{"formula": "MFM capacitor at 0 V (ferroelectric: Pca21 Hf₀.₅Zr₀.₅O₂ (111), both electrodes: Rh (111))", "case": "6 cation planes thick, ordered alloy, fcc Rh strained to fit the film, abrupt single-domain model, polarization counted from cubic fluorite, with 1/2 F added for each outermost cation at its top interface, polarized away from the top interface", "xc": "PBEsol with a finer k-mesh on r2SCAN+rVV10 geometries", "remark": "the same calculation in HSE06 missed its lab check", "Schottky barrier for electrons ΦBn (P away from the contact) [eV]": 1.85, "Schottky barrier for electrons ΦBn (P toward the contact) [eV]": 1.92, "hole Schottky barrier height with polarization pointing away from the interface [eV]": 2.20, "EF − EV at the interface that the polarisation points towards [eV]": 2.12}
{"formula": "tetragonal (P4mm) PbTiO₃(001) sandwiched between short-circuited Ir(001) electrodes", "case": "16 cation planes thick, ending in TiO₂ below and PbO above, fcc Ir strained to fit the film, abrupt single-domain model, polarized away from the top interface", "xc": "PBEsol on r2SCAN+rVV10 geometries", "remark": "the same calculation in HSE06 missed its lab check; carriers spilled into the film in r2SCAN+rVV10, so barriers and fields reflect a pinned band edge, not the interface", "Schottky barrier for electrons ΦBn (P away from the contact) [eV]": 0.59, "Schottky barrier for electrons ΦBn (P toward the contact) [eV]": -0.47, "hole Schottky barrier height with polarization pointing away from the interface [eV]": 1.04, "EF − EV at the interface that the polarisation points towards [eV]": 2.11}
{"formula": "wurtzite-structured ZnO(0001) thin film with tungsten-terminated WN(0001) top and bottom electrodes shorted together", "case": "8 cation planes thick, NiAs-type WN strained to fit the film, single domain", "xc": "HSE06 band edges on the r2SCAN+rVV10 line-up", "remark": "this method missed its lab check; an interface reacted; carriers spilled into the film in r2SCAN+rVV10, so barriers and fields reflect a pinned band edge, not the interface", "Schottky barrier for electrons ΦBn (P away from the contact) [eV]": 0.66, "Schottky barrier for electrons ΦBn (P toward the contact) [eV]": -0.89, "hole Schottky barrier height with polarization pointing away from the interface [eV]": 1.90, "EF − EV at the interface that the polarisation points towards [eV]": 3.45}
{"formula": "a shorted capacitor of wurtzite Al0.75Y0.25N (0001) between Hf-ended HfN(111) electrodes", "case": "8 cation planes thick, ordered alloy with zigzag chains of the rarer cation, rock-salt HfN strained to fit the film, abrupt single-domain model", "xc": "TASK on r2SCAN+rVV10 geometries", "remark": "the same calculation in HSE06 missed its lab check", "Schottky barrier for electrons ΦBn (P away from the contact) [eV]": 1.24, "Schottky barrier for electrons ΦBn (P toward the contact) [eV]": 1.76, "hole Schottky barrier height with polarization pointing away from the interface [eV]": 3.07, "EF − EV at the interface that the polarisation points towards [eV]": 2.55}
{"formula": "wurtzite Al₀.₆₇Sc₀.₃₃N(0001) film sandwiched between two Mo(110) electrodes under short-circuit boundary conditions", "case": "8 cation planes thick, ordered alloy with zigzag chains of the rarer cation, at -1% biaxial strain, bcc Mo strained to fit the film, abrupt single-domain model", "xc": "RPBE on r2SCAN+rVV10 geometries", "remark": "the same calculation in HSE06 missed its lab check; the electrode is strained by up to 5.3%", "Schottky barrier for electrons ΦBn (P away from the contact) [eV]": 0.88, "Schottky barrier for electrons ΦBn (P toward the contact) [eV]": 0.80, "hole Schottky barrier height with polarization pointing away from the interface [eV]": 2.10, "EF − EV at the interface that the polarisation points towards [eV]": 2.18}
{"formula": "TiN/o-Hf₀.₅Zr₀.₅O₂/TiN stack in short circuit ((001)-oriented Pca2_1 film, Ti-terminated (111) electrodes)", "case": "8 cation planes thick, ordered alloy, rock-salt TiN strained to fit the film, abrupt single-domain model, polarization counted from cubic fluorite, with 1/2 O removed and 1/2 N added for each outermost cation at its top interface, polarized toward the top interface", "xc": "LDA on r2SCAN+rVV10 geometries", "remark": "the same calculation in HSE06 missed its lab check; the film became distorted at an interface", "Schottky barrier for electrons ΦBn (P away from the contact) [eV]": 0.81, "Schottky barrier for electrons ΦBn (P toward the contact) [eV]": 0.39, "hole Schottky barrier height with polarization pointing away from the interface [eV]": 3.16, "EF − EV at the interface that the polarisation points towards [eV]": 3.58}
{"formula": "ferroelectric o-phase (Pca21) Hf₀.₅Zr₀.₅O₂ (001) layer between two grounded W (110) contacts", "case": "8 cation monolayers, chemically ordered alloy, epitaxially strained bcc W, ideal abrupt monodomain, nonpolar reference cubic fluorite, Ta substituted for the electrode metal in the plane next to the film at the top interface, P pointing toward the bottom, away from the top interface", "xc": "TASK on r2SCAN+rVV10 geometries", "remark": "the same calculation in HSE06 missed its lab check", "Schottky barrier for electrons ΦBn (P away from the contact) [eV]": 1.65, "Schottky barrier for electrons ΦBn (P toward the contact) [eV]": 2.39, "hole Schottky barrier height with polarization pointing away from the interface [eV]": 3.71, "EF − EV at the interface that the polarisation points towards [eV]": 2.96}
{"formula": "a shorted capacitor of wurtzite Zn0.67Mg0.33O (0001) between Mo-ended MoN(0001) electrodes", "case": "8 cation planes thick, ordered alloy with zigzag chains of the rarer cation, NiAs-type MoN strained to fit the film, single domain", "xc": "PBEsol with a finer k-mesh on r2SCAN+rVV10 geometries", "remark": "the same calculation in HSE06 missed its lab check; an interface reacted; carriers spilled into the film in r2SCAN+rVV10, so barriers and fields reflect a pinned band edge, not the interface", "Schottky barrier for electrons ΦBn (P away from the contact) [eV]": -0.53, "Schottky barrier for electrons ΦBn (P toward the contact) [eV]": -0.95, "hole Schottky barrier height with polarization pointing away from the interface [eV]": 2.16, "EF − EV at the interface that the polarisation points towards [eV]": 2.58}
{"formula": "a shorted capacitor of polar (Pca21) ZrO2 (111) between Ru(0001) electrodes", "case": "6 cation planes thick, hcp Ru strained to fit the film, abrupt single-domain model, polarization counted from cubic fluorite, with 1/2 H added for each outermost cation at its top interface, polarized away from the top interface", "xc": "RPBE on r2SCAN+rVV10 geometries", "remark": "the same calculation in HSE06 missed its lab check", "Schottky barrier for electrons ΦBn (P away from the contact) [eV]": 1.52, "Schottky barrier for electrons ΦBn (P toward the contact) [eV]": 1.65, "hole Schottky barrier height with polarization pointing away from the interface [eV]": 2.39, "EF − EV at the interface that the polarisation points towards [eV]": 2.26}
{"formula": "ferroelectric o-phase (Pca21) Hf₀.₅Zr₀.₅O₂ (111) layer between two grounded Ru (0001) contacts", "case": "6 cation planes, ordered alloy film, hcp Ru strained in-plane to the film, monodomain with abrupt interfaces, P from cubic fluorite, top electrode's first atomic layer swapped entirely for W, up-polarized (toward the top interface)", "xc": "LDA on r2SCAN+rVV10 geometries", "remark": "the same calculation in HSE06 missed its lab check; the film became distorted at an interface", "Schottky barrier for electrons ΦBn (P away from the contact) [eV]": 1.45, "Schottky barrier for electrons ΦBn (P toward the contact) [eV]": 1.01, "hole Schottky barrier height with polarization pointing away from the interface [eV]": 2.52, "EF − EV at the interface that the polarisation points towards [eV]": 2.95}
{"formula": "wurtzite AlN(0001) film sandwiched between two Pt(111) electrodes under short-circuit boundary conditions", "case": "8 cation planes thick, fcc Pt strained to fit the film, abrupt single-domain model, with 1/3 H added for each outermost cation at its top interface, polarized away from the top interface", "xc": "PBEsol on r2SCAN+rVV10 geometries", "remark": "the same calculation in HSE06 missed its lab check; an electrode reconstructed", "Schottky barrier for electrons ΦBn (P away from the contact) [eV]": 2.88, "Schottky barrier for electrons ΦBn (P toward the contact) [eV]": 2.96, "hole Schottky barrier height with polarization pointing away from the interface [eV]": 1.35, "EF − EV at the interface that the polarisation points towards [eV]": 1.26}
{"formula": "a shorted capacitor of tetragonal (P4mm) BaTiO3 (001) on SrO-ended SrRuO3(001) and under SrO-ended SrMoO3(001)", "case": "17 cation planes thick, ending in TiO2, cubic perovskite SrRuO3 and cubic perovskite SrMoO3 strained to fit the film, abrupt single-domain model, polarized away from the top interface", "xc": "TASK on r2SCAN+rVV10 geometries", "remark": "the same calculation in HSE06 missed its lab check; sensitive to the k-mesh; sensitive to spin; a band edge is near the Fermi level in r2SCAN+rVV10, so carriers may spill into the film", "Schottky barrier for electrons ΦBn (P away from the contact) [eV]": 0.50, "Schottky barrier for electrons ΦBn (P toward the contact) [eV]": 0.25, "hole Schottky barrier height with polarization pointing away from the interface [eV]": 2.12, "EF − EV at the interface that the polarisation points towards [eV]": 2.37}
{"formula": "TiN/o-HfO₂/TiN stack in short circuit ((001)-oriented Pca2_1 film, Ti-terminated (111) electrodes)", "case": "8 cation planes thick, rock-salt TiN strained to fit the film, abrupt single-domain model, polarization counted from cubic fluorite, with 1 O added for each outermost cation at its top interface, polarized toward the top interface", "xc": "PBEsol with a finer k-mesh on r2SCAN+rVV10 geometries", "remark": "the same calculation in HSE06 missed its lab check", "Schottky barrier for electrons ΦBn (P away from the contact) [eV]": 0.93, "Schottky barrier for electrons ΦBn (P toward the contact) [eV]": 0.73, "hole Schottky barrier height with polarization pointing away from the interface [eV]": 3.45, "EF − EV at the interface that the polarisation points towards [eV]": 3.65}
{"formula": "tetragonal (P4mm) PbTiO₃(001) sandwiched between short-circuited Ag(001) electrodes", "case": "16 cation planes from TiO₂ at the bottom to PbO at the top, Ag (fcc) strained to the film's in-plane cell, sharp-interface monodomain model, P directed bottom to top after flipping spontaneously", "xc": "HSE06 band edges on the r2SCAN+rVV10 line-up", "remark": "this method missed its lab check; the electrode is strained by up to 5.0%; sensitive to the k-mesh; a band edge is near the Fermi level in r2SCAN+rVV10, so carriers may spill into the film", "Schottky barrier for electrons ΦBn (P away from the contact) [eV]": 1.52, "Schottky barrier for electrons ΦBn (P toward the contact) [eV]": 0.63, "hole Schottky barrier height with polarization pointing away from the interface [eV]": 1.37, "EF − EV at the interface that the polarisation points towards [eV]": 2.26}
{"formula": "shorted capacitor of polar (Pca21) Hf0.5Zr0.5O2 (001) on Ti-ended TiN(111) and under Pd(111)", "case": "8 cation planes thick, ordered alloy, rock-salt TiN and fcc Pd strained to fit the film, abrupt single-domain model, polarization counted from cubic fluorite, polarized away from the top interface", "xc": "r2SCAN+rVV10", "remark": "the same calculation in HSE06 missed its lab check; the top electrode is strained by up to 5.4%; the film became distorted at an interface", "Schottky barrier for electrons ΦBn (P away from the contact) [eV]": 2.12, "Schottky barrier for electrons ΦBn (P toward the contact) [eV]": 0.43, "hole Schottky barrier height with polarization pointing away from the interface [eV]": 2.43, "EF − EV at the interface that the polarisation points towards [eV]": 4.11}
{"formula": "MFM capacitor at 0 V (ferroelectric: Pca21 Hf₀.₅Zr₀.₅O₂ (111), both electrodes: Pt (111))", "case": "6 cation planes thick, ordered alloy, fcc Pt strained to fit the film, abrupt single-domain model, polarization counted from cubic fluorite, with 1/2 H added for each outermost cation at its top interface, polarized away from the top interface", "xc": "PBEsol with a finer k-mesh on r2SCAN+rVV10 geometries", "remark": "the same calculation in HSE06 missed its lab check", "Schottky barrier for electrons ΦBn (P away from the contact) [eV]": 1.81, "Schottky barrier for electrons ΦBn (P toward the contact) [eV]": 2.04, "hole Schottky barrier height with polarization pointing away from the interface [eV]": 2.19, "EF − EV at the interface that the polarisation points towards [eV]": 1.97}
{"formula": "ferroelectric o-phase (Pca21) ZrO₂ (001) layer between two grounded W (110) contacts", "case": "8 cation planes thick, bcc W strained to fit the film, abrupt single-domain model, polarization counted from cubic fluorite, with 1 O removed for each outermost cation at its top interface, polarized toward the top interface", "xc": "TASK on r2SCAN+rVV10 geometries", "remark": "the same calculation in HSE06 missed its lab check", "Schottky barrier for electrons ΦBn (P away from the contact) [eV]": 1.65, "Schottky barrier for electrons ΦBn (P toward the contact) [eV]": 0.59, "hole Schottky barrier height with polarization pointing away from the interface [eV]": 3.48, "EF − EV at the interface that the polarisation points towards [eV]": 4.54}
{"formula": "wurtzite Al₀.₆₇Sc₀.₃₃N(0001) film sandwiched between two Pt(111) electrodes under short-circuit boundary conditions", "case": "8 cation planes thick, ordered alloy with zigzag chains of the rarer cation, fcc Pt strained to fit the film, abrupt single-domain model, with 1 N removed and 1 O added for each outermost cation at its top interface, polarized away from the top interface", "xc": "spin-polarized r2SCAN+rVV10 on geometries relaxed without spin", "remark": "the same calculation in HSE06 missed its lab check", "Schottky barrier for electrons ΦBn (P away from the contact) [eV]": 1.78, "Schottky barrier for electrons ΦBn (P toward the contact) [eV]": 2.18, "hole Schottky barrier height with polarization pointing away from the interface [eV]": 1.61, "EF − EV at the interface that the polarisation points towards [eV]": 1.20}
{"formula": "(001)-oriented ferroelectric KNbO₃ film (P4mm) sandwiched between short-circuited TiN(001) electrodes", "case": "16 cation planes thick, ending in NbO2 below and KO above, rock-salt TiN strained to fit the film, started as one domain, polarized away from the top interface", "xc": "PBEsol with a finer k-mesh on r2SCAN+rVV10 geometries", "remark": "the same calculation in HSE06 missed its lab check; the electrode is strained by up to 6.0%; sensitive to the k-mesh; carriers spilled into the film in r2SCAN+rVV10, so barriers and fields reflect a pinned band edge, not the interface", "Schottky barrier for electrons ΦBn (P away from the contact) [eV]": -0.32, "Schottky barrier for electrons ΦBn (P toward the contact) [eV]": -0.25, "hole Schottky barrier height with polarization pointing away from the interface [eV]": 1.87, "EF − EV at the interface that the polarisation points towards [eV]": 1.80}
{"formula": "shorted metal/Al₀.₆₇Sc₀.₃₃N/metal structure ((0001)-oriented wurtzite film, Ru(0001) electrodes)", "case": "8 cation planes thick, ordered alloy with zigzag chains of the rarer cation, hcp Ru strained to fit the film, abrupt single-domain model, with 1/3 N added for each outermost cation at its top interface, polarized toward the top interface", "xc": "r2SCAN+rVV10", "remark": "the same calculation in HSE06 missed its lab check", "Schottky barrier for electrons ΦBn (P away from the contact) [eV]": 1.41, "Schottky barrier for electrons ΦBn (P toward the contact) [eV]": 1.90, "hole Schottky barrier height with polarization pointing away from the interface [eV]": 1.92, "EF − EV at the interface that the polarisation points towards [eV]": 1.43}
{"formula": "tetragonal (P4mm) BaTiO₃(001) sandwiched between short-circuited Pt(001) electrodes", "case": "17 cation planes, BaO-terminated, fcc Pt strained to the film, abrupt single-domain model, Sr in place of all the outermost cations at the top interface, polarized away from the top interface", "xc": "LDA on r2SCAN+rVV10 geometries", "remark": "the same calculation in HSE06 missed its lab check", "Schottky barrier for electrons ΦBn (P away from the contact) [eV]": 0.69, "Schottky barrier for electrons ΦBn (P toward the contact) [eV]": 0.87, "hole Schottky barrier height with polarization pointing away from the interface [eV]": 1.09, "EF − EV at the interface that the polarisation points towards [eV]": 0.91}
{"formula": "a shorted capacitor of tetragonal (P4mm) BaTiO3 (001) on SrO-ended SrRuO3(001) and under SrO-ended SrVO3(001)", "case": "17 cation planes thick, ending in TiO2, cubic perovskite SrRuO3 and cubic perovskite SrVO3 strained to fit the film, abrupt single-domain model, polarized away from the top interface, reached by spontaneous reversal from the opposite polarity", "xc": "RPBE on r2SCAN+rVV10 geometries", "remark": "the same calculation in HSE06 missed its lab check; sensitive to spin; a band edge is near the Fermi level in r2SCAN+rVV10, so carriers may spill into the film", "Schottky barrier for electrons ΦBn (P away from the contact) [eV]": 0.45, "Schottky barrier for electrons ΦBn (P toward the contact) [eV]": 0.06, "hole Schottky barrier height with polarization pointing away from the interface [eV]": 1.46, "EF − EV at the interface that the polarisation points towards [eV]": 1.85}
{"formula": "monoclinic P21/c HfO₂ (001) film sandwiched between short-circuited Rh(110) electrodes", "case": "8 cation planes, film clamped to the polar phase's lattice, twofold axis a along the polar phase's long axis, fcc Rh strained to the film, abrupt single-domain model", "xc": "LDA on r2SCAN+rVV10 geometries", "remark": "the same calculation in HSE06 missed its lab check", "conduction band offset from the electrode Fermi level, mean of both interfaces [eV]": 1.38, "(Φp,top + Φp,bottom)/2 [eV]": 2.59}
{"formula": "TaC(110)/w-AlN(0001)/TaC(110) heterostructure under short-circuit boundary conditions", "case": "tFE = 8 cation layers, TaC (rock salt) strained to the FE, abrupt interfaces, single domain", "xc": "HSE06 band edges on the r2SCAN+rVV10 line-up", "remark": "this method missed its lab check; an electrode reconstructed", "Schottky barrier for electrons ΦBn (P away from the contact) [eV]": 2.77, "Schottky barrier for electrons ΦBn (P toward the contact) [eV]": 2.68, "hole Schottky barrier height with polarization pointing away from the interface [eV]": 2.89, "EF − EV at the interface that the polarisation points towards [eV]": 2.99}
{"formula": "wurtzite ZnO(0001) film sandwiched between N-terminated VN(111) electrodes under short-circuit conditions", "case": "tFE = 8 cation layers, VN (rock salt) strained to the FE, abrupt interfaces, single domain", "xc": "PBEsol on r2SCAN+rVV10 geometries", "remark": "the same calculation in HSE06 missed its lab check; an electrode reconstructed; a band edge is near the Fermi level in r2SCAN+rVV10, so carriers may spill into the film", "Schottky barrier for electrons ΦBn (P away from the contact) [eV]": 0.67, "Schottky barrier for electrons ΦBn (P toward the contact) [eV]": -0.02, "hole Schottky barrier height with polarization pointing away from the interface [eV]": 0.04, "EF − EV at the interface that the polarisation points towards [eV]": 0.74}
{"formula": "tetragonal (P4mm) PbZr₀.₅Ti₀.₅O₃(001) sandwiched between short-circuited Ni(001) electrodes", "case": "16 cation planes thick, ending in (Zr,Ti)O2 below and PbO above, ordered alloy, fcc Ni strained to fit the film, single domain, polarized toward the top interface", "xc": "PBEsol on r2SCAN+rVV10 geometries", "remark": "the same calculation in HSE06 missed its lab check", "Schottky barrier for electrons ΦBn (P away from the contact) [eV]": 1.28, "Schottky barrier for electrons ΦBn (P toward the contact) [eV]": 0.87, "hole Schottky barrier height with polarization pointing away from the interface [eV]": 1.12, "EF − EV at the interface that the polarisation points towards [eV]": 1.52}
{"formula": "a shorted capacitor of tetragonal (P4mm) PbTiO3 (001) between RuO2-ended SrRuO3(001) electrodes", "case": "17 cation planes thick, ending in PbO, cubic perovskite SrRuO3 strained to fit the film, abrupt single-domain model, with Ca in place of all the outermost cations at its top interface, polarized away from the top interface", "xc": "TASK on r2SCAN+rVV10 geometries", "remark": "the same calculation in HSE06 missed its lab check; sensitive to spin; a band edge is near the Fermi level in r2SCAN+rVV10, so carriers may spill into the film", "Schottky barrier for electrons ΦBn (P away from the contact) [eV]": 1.80, "Schottky barrier for electrons ΦBn (P toward the contact) [eV]": 0.23, "hole Schottky barrier height with polarization pointing away from the interface [eV]": 0.67, "EF − EV at the interface that the polarisation points towards [eV]": 2.25}
{"formula": "TiN/o-ZrO₂/TiN stack in short circuit ((001)-oriented Pca2_1 film, Ti-terminated (111) electrodes)", "case": "8 cation planes thick, rock-salt TiN strained to fit the film, abrupt single-domain model, polarization counted from cubic fluorite, with 1/2 O added and 1/2 H added for each outermost cation at its top interface, polarized toward the top interface", "xc": "TASK on r2SCAN+rVV10 geometries", "remark": "the same calculation in HSE06 missed its lab check", "Schottky barrier for electrons ΦBn (P away from the contact) [eV]": 1.05, "Schottky barrier for electrons ΦBn (P toward the contact) [eV]": 0.80, "hole Schottky barrier height with polarization pointing away from the interface [eV]": 4.11, "EF − EV at the interface that the polarisation points towards [eV]": 4.36}
{"formula": "wurtzite Zn₀.₆₇Mg₀.₃₃O(0001) film sandwiched between C-terminated TaC(111) electrodes under short-circuit conditions", "case": "thickness = 8 cation planes, lower-concentration cation in ordered zigzag chains, misfit strain applied to the rock-salt TaC electrodes, abrupt interfaces and a single domain assumed", "xc": "PBEsol on r2SCAN+rVV10 geometries", "remark": "the same calculation in HSE06 missed its lab check; a band edge is near the Fermi level in r2SCAN+rVV10, so carriers may spill into the film", "Schottky barrier for electrons ΦBn (P away from the contact) [eV]": -0.98, "Schottky barrier for electrons ΦBn (P toward the contact) [eV]": 0.72, "hole Schottky barrier height with polarization pointing away from the interface [eV]": 2.57, "EF − EV at the interface that the polarisation points towards [eV]": 0.87}
{"formula": "a shorted capacitor of wurtzite Al0.86Sc0.14N (0001) between Rh(111) electrodes", "case": "8 cation planes thick, ordered alloy with zigzag chains of the rarer cation, fcc Rh strained to fit the film, abrupt single-domain model", "xc": "PBEsol on r2SCAN+rVV10 geometries", "remark": "the same calculation in HSE06 missed its lab check", "Schottky barrier for electrons ΦBn (P away from the contact) [eV]": 1.91, "Schottky barrier for electrons ΦBn (P toward the contact) [eV]": 2.01, "hole Schottky barrier height with polarization pointing away from the interface [eV]": 1.46, "EF − EV at the interface that the polarisation points towards [eV]": 1.36}
{"formula": "tetragonal (P4mm) PbTiO₃(001) sandwiched between short-circuited Au(001) electrodes", "case": "17 cation planes, TiO₂ termination, fcc Au electrodes adopting the film's in-plane lattice, abrupt single-domain model", "xc": "PBEsol with a finer k-mesh on r2SCAN+rVV10 geometries", "remark": "the same calculation in HSE06 missed its lab check; the electrode is strained by up to 5.7%; sensitive to the k-mesh; a band edge is near the Fermi level in r2SCAN+rVV10, so carriers may spill into the film", "Schottky barrier for electrons ΦBn (P away from the contact) [eV]": 1.09, "Schottky barrier for electrons ΦBn (P toward the contact) [eV]": 0.16, "hole Schottky barrier height with polarization pointing away from the interface [eV]": 0.56, "EF − EV at the interface that the polarisation points towards [eV]": 1.49}
{"formula": "monoclinic P21/c ZrO₂ (001) film sandwiched between short-circuited Rh(110) electrodes", "case": "8 cation planes, film clamped to the polar phase's lattice, twofold axis a along the polar phase's long axis, fcc Rh strained to the film, abrupt single-domain model", "xc": "TASK on r2SCAN+rVV10 geometries", "remark": "the same calculation in HSE06 missed its lab check", "conduction band offset from the electrode Fermi level, mean of both interfaces [eV]": 1.73, "(Φp,top + Φp,bottom)/2 [eV]": 3.22}